Calculations on IrPt2 (P-3m1) with PBEsol yield a density of states within about 0.2 eV of the Fermi level of 1.528 states/eV per atom, a mean Fermi velocity of 4.007 10⁵ m/s, a Drude plasma energy (mean over directions) of 7.880 eV, a Drude plasma energy (in the basal plane) of 8.023 eV, a Drude plasma energy (along c) of 7.586 eV and a resistivity times mean free path, ρλ (mean over directions) of 4.319 10⁻¹⁶ Ω m².
Calculations on Ti₂CrN (R-3m) (in the unit cell of Zr₂CrN) with r2SCAN yield a density of states within about 0.2 eV of the Fermi level of 0.777 states/eV per atom, a mean Fermi velocity of 2.374 10⁵ m/s, a spin polarisation near the Fermi level of 5.87 % and a largest spin moment on one atom of 4.362 μB.
Calculations on Hf3S5Te (P3m1) with HSE06 yield a density of states within about 0.2 eV of the Fermi level of 0.146 states/eV per atom.
Calculations on ScMnAsO (P4/nmm) (under biaxial strain of +1% in the (001) plane) with r2SCAN+rVV10 yield a density of states within about 0.2 eV of the Fermi level of 0.485 states/eV per atom, a spin polarisation near the Fermi level of 21.63 %, a largest spin moment on one atom of 3.431 μB, an energy relative to the unstrained cell of 1.455 meV/atom and a mean in-plane stress, positive in tension of 1.619 GPa.